Crystal; Symmetry; Case; Method; Remark; Result; observed
Ca2Tb3Si3; P63/mcm; -; PBEsol; -; formation energy per atom -0.6 eV per atom; -
LiAl2Cr3O8; R3m; -; r²SCAN+U; -; "mass density 4.26 g/cm^3; formation energy ΔE_cp relative to the most competing phases 16 meV/atom"; -
Na2LiAuS2; Ibam; -; r2SCAN; -; calculated direct gap E_g^dir 3.22 eV; -
Cs2BiCuCl6; P63mc; -; r²SCAN+rVV10; -; net magnetic moment μ 0.0 Bohr magnetons per atom; -
TiCl3 (titanium trichloride); P-1; -; r²SCAN+U; -; formation energy per atom -1.7 eV per atom; TiCl3 (phase not stated): formation enthalpy -172.3 kcal/mol (298 K, reduction equilibria)
MnNiP; P4/nmm; -; PBE; -; "largest site-resolved magnetic moment 2.49 μB; magnetic polarization J 0.00 T; abs((N_↑ − N_↓)/(N_↑ + N_↓)) at E_F 0.0 %; lowest energy among non-FM spin configurations, referenced to FM -14 meV per magnetic atom"; -
CoPtI4; P4_2/mcm; -; r²SCAN+U+rVV10; -; V/N 40 Å³ per atom; -
Li3VO4; Pmn21; -; r²SCAN+D3; -; "mass density 2.75 g/cm^3; formation energy ΔE_cp relative to the most competing phases -149 meV/atom"; -
SmHoIn2O6; Amm2; gap: HSE06, wavelength: 589, thickness: 500; PBE; 4f levels left out; calculated Kane energy at the minimum direct band gap 1.64 eV; -
CsH (cesium hydride); I4/m; -; r2SCAN; -; calculated bandgap energy 2.5 eV; CsH (Fm-3m): band gap 4.4 eV (at zero pressure)
K3BP2; C2/c; -; DD-RSH-CAM; -; calculated DD-RSH-CAM E_g(min. direct) − E_g(fundamental) 0.20 eV; -
YbSb2O4Cl; P4/mmm; -; r2SCAN; -; "mass density 6.96 g/cm^3; formation energy ΔE_cp relative to the most competing phases -27 meV/atom; energy of cohesion 4.55 eV per atom"; -